Task: estimate the r2SCAN meta-GGA result for Sc16Ge11Bi (space group P-4).
Answer: density 5.00 g/cm³, energy above competing phases 22 meV/atom, cohesive energy 4.81 eV/atom and states at Fermi level 0.55 per eV per atom

Task: estimate the r2SCAN meta-GGA result for samarium ruthenium germanide (SmRuGe) (space group I4/mmm).
Answer: energy of the cheapest swap of two unlike atoms 2.99 eV

Q: What does r2SCAN meta-GGA give for Ca4BiO6 (space group R3)?
A: The electronic permittivity by r2SCAN is 4.10.

Task: estimate the r2SCAN meta-GGA result for the (0 1 0) facet of Mg12Sb6ON17 (space group P1).
Answer: surface energy 1.4 J/m²

Task: estimate the r2SCAN meta-GGA result for titanium cadmium oxide (Ti2Cd2O) (space group P-3m1).
Answer: volume 15 Å³ per atom

Q: What does HSE06 hybrid DFT give for Ba4SiTe2 (space group I-42d)?
A: The theoretical band gap is 1.1 eV.

Task: estimate the r2SCAN+U result for Ca11CuCo8Ge12O48 (space group C2).
Answer: formation energy -2.2 eV per atom

Q: What does r2SCAN meta-GGA give for scandium indium aluminum oxide (ScInAl2O6) (space group P21/m)?
A: The theoretical band gap is 4.0 eV.